Simulation summary

## PdSc2O4 (space group P21/c)
r2SCAN results
E_f: -2.86 eV atom⁻¹

## Pd5Te4 (space group P2_1/c)
r2SCAN+rVV10 results
E_f: -0.26 eV atom⁻¹

## FeMnN2 (space group I-42d)
PBEsol results
E_f: -0.34 eV atom⁻¹

## Ta7C (space group C2/m)
r2SCAN results
E_f: -0.22 eV atom⁻¹

## BSc3Se6 (space group P1)
r2SCAN+rVV10 results
E_f: -1.48 eV atom⁻¹

## CCr2Hg2 (space group P-3m1)
r2SCAN results
E_f: 0.06 eV atom⁻¹

## BaCNi (space group P2_1/m)
r2SCAN results
E_f: -0.01 eV atom⁻¹

## Nb2O5Ta (space group Pm-3n)
r2SCAN results
E_f: -2.64 eV atom⁻¹